Simulation summary

Q: What does r2SCAN+U give for EuMn2O5 (Pbam)?
A: The colour CIELAB (L*) is 56, the colour CIELAB (a*) is 0.00, the colour CIELAB (b*) is 0.00 and the colour CIELAB (C*) is 0.00.

Task: estimate the r2SCAN result for Ba5Ga5Ge (P-6m2).
Answer: colour CIELAB (L*) 76, colour CIELAB (a*) 1, colour CIELAB (b*) 1 and colour CIELAB (C*) 2